DFT results

- β-BiNbO₄, -0.5% isotropic strain within the (010) plane: PBEsol electron effective mass 0.95 electron masses
- CdCN2 (space group P63/mmc): LAK (remark: doubtful) electron effective mass 0.63 electron masses
- Pb₂LiCuS₂F₂ (space group P4̄m2), -3.6% isotropic strain within the (001) plane: PBEsol electron effective mass 0.31 electron masses
- InNF (space group C2/m): LDA electron effective mass 1.33 electron masses
- Sn₃Si₂GeN₈ (space group Cm), 5 GPa: LDA electron effective mass 0.35 electron masses
- Mg₄HgPbSe₄Te₂ (space group Cm): LDA electron effective mass 0.20 electron masses
- NaCl₃ (space group R3̄m), +1% axial strain in the [11̄00] direction: MS1 (remark: doubtful: the cells may differ in a second way, such as a distortion that only some of them made, so their differences needn't come from the stated change) electron effective mass 0.74 electron masses
- Mg₂Sc₃AlO₈ (space group R3̄m): r²SCAN electron effective mass 1.05 electron masses
- CsIBr6 (space group P-1): MGGAC (remark: doubtful) electron effective mass 1.07 electron masses
- C₇H₃ClN₂O₂ (space group P1̄), +0.75% isotropic strain within the (001) plane: r2SCAN+rVV10 electron effective mass 7.32 electron masses
- In4Al2PAs5 (space group P3m1): r²SCAN electron effective mass 0.07 electron masses
- RbLiH₂Br₂Cl₂ (space group C2), uniaxial [010] strain of +2.4%, laterally clamped: HSE06 electron effective mass 0.44 electron masses
- CuCdGaS₃ (space group Cc), ordered, space group P1, 71% unlike pairs: r²SCAN electron effective mass 0.14 electron masses
- Ca2HgO3 (space group P-3m1): WC electron effective mass 0.35 electron masses
- AuAlS₂ (space group I4̄2d): r²SCAN electron effective mass 0.20 electron masses
- Cd₃Mg₃S₂Se₄ (space group P3m1), -3% axial strain in the [112̄0] direction: r²SCAN electron effective mass 0.19 electron masses